DFT results

PBEsol predicts that a Bi dopant on a Se site (Bi(Se)) (site 2 of 8) in V9Se8 (space group P1) (1/16 substitution) has a ΔE_sub of 2.3 eV.
HSE06 gives Zn substituting for Cu in La3Cu2Al3 (space group P21/m) (1 in 8) a ΔE_sub of -0.3 eV.
r²SCAN predicts that an Al dopant on a Si site (Al(Si)) in Cu2FeSiSe4 (space group Fmm2) (1/4 substitution) has a ΔE_sub of -1.1 eV.
r²SCAN gives the (001) surface of PoSe3 (space group Im-3m) (14.7 Å film) (remark: doubtful: the k-mesh, or the interpolation on it, may be too coarse) a surface formation energy of 0.2 J m-2.
MACE-MPA-0 (machine-learned potential) predicts that the YPt3As (100) surface (space group I4mm) (t_film = 8.0 Å) has a surface formation energy of 1.1 J m-2.
LDA predicts that Zr substituting for Ta in Zn3Ta2O8 (space group C2/c) (1 in 4) (remark: doubtful: the moment doesn't fit the electron count, so bands are partly filled on this k-mesh) has a total magnetic moment per cell of 0.849 Bohr magnetons and a maximum atom-resolved spin moment of 0.131 Bohr magnetons.
r²SCAN predicts that KV5S8 (space group C2/m) has a DOS within ~0.4 eV of E_F of 0.372 states/eV per atom, a spin polarization ratio near the Fermi energy of 95.44 % and a maximum atom-resolved spin moment of 1.856 Bohr magnetons.
PBEsol gives trigonal rubidium hexafluorogermanate a G_Hill of 12.70 GPa, an E_Hill of 32.92 GPa, an elastic constant C11 of 54.69 GPa, an elastic constant C12 of 20.56 GPa, an elastic constant C13 of 14.34 GPa and an elastic constant C33 of 38.84 GPa.